First-principles data

The reaction Hf(NMe2)4 → C8H23HfN4* + H* (by C-H scission; Hf(NMe2)4 = tetrakis(dimethylamido)hafnium) at a full inhibitor layer of HCOOH (bound by HCOOH → CHO2* + ½ H2; 7.6 per nm²) on clean Ru(0001) (1.57 nm² supercell) was studied in rev-vdW-DF2//r2SCAN+rVV10 (remark: not checked against measurements; the inhibitors move aside, over an unknown barrier), where its transition-state energy referenced to the reactants at infinite separation equals 0.38 eV, its ΔE‡ (from the adsorbed state) equals 1.18 eV, its ΔE‡ shift of the TS level by the inhibitor (inhibited − uninhibited, best site on each) equals 3.22 eV and its ΔE, separated reactants → adsorbed products equals -0.46 eV.
the gas-phase reaction NiCl2 + NH3 → NiCl(NH2) + HCl was studied in ωB97M(2)//PBE0-D3(BJ) (remark: not checked against measurements; the saddle lies below the separated products; the barrier from the reactants' complex may be much higher), where its apparent enthalpy barrier of the single step at 298 K, relative to infinitely separated reactants equals 68.6 kJ mol⁻¹.
a single gas-phase pair of neutral N and Na atoms (lowest-energy state found, with respect to the isolated atoms) was studied in scalar-relativistic Hartree-Fock (remark: not checked against measurements), where its interaction energy at a separation of 0.07 Å equals 10042.4 eV, its interaction energy at a separation of 0.1 Å equals 5975.4 eV, its interaction energy at a separation of 0.125 Å equals 4191.9 eV, its interaction energy at a separation of 0.15 Å equals 3084.8 eV, its interaction energy at a separation of 0.2 Å equals 1862.9 eV and its interaction energy at a separation of 0.25 Å equals 1233.1 eV.
Within rev-vdW-DF2 with HSE06 band edges, substitutional aluminum on the germanium site in rhombohedral GeTe (using elemental reference phases for the atomic chemical potentials) (remark: not checked against measurements) is found to have a formation energy with the Fermi level at midgap of -0.06 eV and a preferred defect charge q with the electron chemical potential at mid-gap of -1 e.